- Cr$_{3}$Au$_{5}$ [Cmmm]: r2SCAN+rVV10 ΔH$_{f}$ -0.10 eV atom⁻¹
- CrTa$_{11}$N$_{12}$(11-20) surface [R32]: DFT (PBEsol) surface formation energy 2.64 J m-2
- strontium hexafluoroarsenate [P-4m2]: HSE06+D3 calculated E$_{g}$^dir 8.27 eV, calculated band-gap energy (incl. SOC) 8.25 eV, density 3.40 g/cm³, formation energy ΔE$_{cp}$ relative to the most competing phases 21 meV per atom
- α-BaZr(PO$_{4}$)$_{2}$(11-2) surface: r2SCAN+rVV10 semilocal EA 2.93 eV, VBM depth below vacuum (semi-local functional) 7.93 eV
- ordered Ga$_{0.2}$Al$_{0.8}$Sb [R3m]: DFT (r2SCAN) net magnetic moment μ 0.00 μB/atom
- HgCd$_{2}$Te$_{2}$S [Cmc2$_{1}$]: G0W0 with spin-orbit coupling calculated E$_{g}$ 1.14 eV
- KHg(OCN)$_{3}$ [Pnma]: DFT (r2SCAN) ε$_{elec}$ from r2SCAN 2.66
- Rh$_{2}$Zn$_{3}$Sn$_{2}$(10-12) surface [P6$_{3}$/mmc]: DFT (r2SCAN) WF 4.30 eV
- SrZn$_{2}$As$_{2}$ [P-3m1]: the study of doping limits (r2SCAN, against HSE06's band edges) n-type doping limit below the CBM 0.009 eV, VBM-referenced Fermi energy at the hole-doping limit -0.95 eV
- YWN2 [Pnma], neutral W vacancy: r2SCAN+rVV10 net magnetic moment of the vacancy supercell relative to the pristine supercell 0.00 μ_B
- K$_{2}$Sc$_{2}$B$_{2}$TeO$_{10}$ [P2$_{1}$/c]: G₀W₀@r2SCAN (with r2SCAN's spin-orbit coupling added) calculated spin-orbit-corrected G0W0 minimum direct gap 6.10 eV, calculated energy of the minimum direct gap above E$_{g}$ in G₀W₀ with SO coupling 0.09 eV
- brizziite (sodium antimonate): DFT (r2SCAN) net magnetic moment μ 0.00 μB/atom
- ScTiGe4 [Amm2], (100) surface: r2SCAN+rVV10 surface formation energy 1.38 J m-2
- PdAlSn(110) surface [F-43m]: DFT (r2SCAN) WF 4.65 eV
- Mg$_{6}$TiO$_{8}$ [Fm-3m], neutral vacant O site: DFT (r2SCAN) net magnetic moment of the vacancy supercell relative to the pristine supercell 0.00 μ_B
- CdAl$_{4}$As$_{4}$Se [R3m]: hybrid DFT (HSE06) calculated E$_{g}$ 2.22 eV